First-principles data

Calculations on trigonal Cs3Sb2Br9 [P-3m1] (+2% uniaxial strain along [1-100], other dimensions held) with WC yield a calculated minimum direct band gap of 1.991 eV. In the lab, unstrained Cs3Sb2Br9 (trigonal, P-3m1) shows an optical gap of 2.3 eV. With PBEsol, we obtain for AgYO2 [P63/mmc] (-1.5% biaxial strain in the (11-20) plane) an ε⊥ (normal to the (11-20) plane) of 1.304 %. Calculations on a nanosheet of InS (ε_biax = +1.6% in plane) with revTPSS yield a calculated minimum direct band gap of 1.913 eV. With optB88-vdW, we obtain for a nanosheet of ordered AlSe0.5S0.5 (ε_biax = +2% in plane) a me* of 0.51 m_e.